The reaction [C2H5O]* + Ru(EtCp)2 → EtCp* + [C2H5O]Ru(EtCp) (Ru(EtCp)2 = bis(ethylcyclopentadienyl)ruthenium) at a full inhibitor layer of ethanol (bound by EtOH + OH* → C2H5O* + H2O; 3.4 per nm²) on amorphous MoO3 with 4.1 OH per nm² (a model of molybdenum's native oxide) (1.46 nm² cell) was studied in rev-vdW-DF2//r²SCAN+rVV10 (remark: not checked against measurements; one patch of a glass that a learned potential made), where its reaction energy including product desorption, relative to the separated reactants equals 2.27 eV.

Within optB88-vdW//r²SCAN+rVV10, the reaction CoCp(CO)2 → Co(C5H5)(CO)* + CO (CoCp(CO)2 = dicarbonyl(cyclopentadienyl)cobalt) at a full inhibitor layer of bis(dimethylamino)dimethylsilane (bound by SiMe2(NMe2)2 + H* → SiC4H12N* + C2H7N; 2.1 per nm²) on a-SiO2 with a surface OH coverage of 4.1 per nm² (1.45 nm² cell) (remark: not checked against measurements; one patch of a glass that a learned potential made; the slab has a lower form) is found to have an energy change of reaction from isolated reactants to adsorbed products of 1.23 eV and a reaction energy including product desorption, relative to the separated reactants of 1.47 eV.

Within optB88-vdW//r²SCAN+rVV10, the reaction O-[C3H9Si]* + LaCp3 → O-La(C5H5)2* + [C3H9Si]C5H5 (LaCp3 = tris(cyclopentadienyl)lanthanum) at a full inhibitor layer of (dimethylamino)trimethylsilane (bound by SiMe3(NMe2) + H* → SiC3H9* + C2H7N; 2.5 per nm²), less one molecule per cell, on a-HfO2 with a surface OH coverage of 6.7 per nm² (1.19 nm² cell) (remark: not checked against measurements; one patch of a glass that a learned potential made) is found to have an energy change of reaction from isolated reactants to adsorbed products of -0.69 eV and a reaction energy including product desorption, relative to the separated reactants of 0.01 eV.

The reaction MoO2Cl2 → MoO2Cl* + Cl* at a full inhibitor layer of (dimethylamino)trimethylsilane (bound by SiMe3(NMe2) → SiC5H14N* + ½ H2; 1.9 per nm²) on bare Cu(110) (1.08 nm² cell) was studied in optB88-vdW//r²SCAN+rVV10 (remark: not checked against measurements), where its energy change of reaction from isolated reactants to adsorbed products equals -1.56 eV.

Within r²SCAN+rVV10, the reaction MoO2Br2 → MoO2Br* + Br* on clean (110) facet of W (1.13 nm² cell) (remark: not checked against measurements) is found to have an energy change of reaction from isolated reactants to adsorbed products of -5.73 eV.

The reaction [C2H5S]* + Ru(EtCp)2 → EtCp* + [C2H5S]Ru(EtCp) (Ru(EtCp)2 = bis(ethylcyclopentadienyl)ruthenium) at a full inhibitor layer of diethyl sulfide (bound by Et2S → C2H5S* + C2H5*; 2.2 per nm²) on TiN (100), bare (1.78 nm² cell) was studied in rev-vdW-DF2//r²SCAN+rVV10 (remark: not checked against measurements), where its energy change of reaction from isolated reactants to adsorbed products equals 0.85 eV.

The reaction Hf(NMe2)4 → Hf(NMe2)3* + NMe2* (Hf(NMe2)4 = tetrakis(dimethylamido)hafnium) at a full inhibitor layer of (dimethylamino)trimethylsilane (bound by SiMe3(NMe2) → SiC5H14N* + ½ H2; 2.2 per nm²) on clean (10-10) facet of Ru (0.92 nm² cell) was studied in r²SCAN+rVV10 (remark: not checked against measurements; r2SCAN+rVV10's magnetism here may be an artefact; the inhibitors move aside, over an unknown barrier), where its energy change of reaction from isolated reactants to adsorbed products equals 0.88 eV.

The reaction Mo(PhEt)2 → Mo(PhEt)* + PhEt (Mo(PhEt)2 = bis(ethylbenzene)molybdenum) on Si(100)-(2×1) with two Cl per dimer, one on each dimer atom (1.18 nm² cell) was studied in HSE06-D3(BJ)//r²SCAN+rVV10 (remark: not checked against measurements; a structure isn't fully relaxed), where its reaction energy including product desorption, relative to the separated reactants equals 1.00 eV.

Within optB88-vdW//r²SCAN+rVV10, the reaction Ru(dmbd)(CO)3 → RuC9H10O3* (in which the surface's Si-N bond parts; Ru(dmbd)(CO)3 = tricarbonyl(2,3-dimethylbutadiene)ruthenium) on F/NH-terminated amorphous Si3N4 (4.3 F nm⁻², 4.3 NH nm⁻²) (1.16 nm² cell) (remark: not checked against measurements; its edge-sharing tetrahedra may be unusually reactive; one patch of a glass that a learned potential made; the slab has a lower form) is found to have an energy change of reaction from isolated reactants to adsorbed products of -0.51 eV.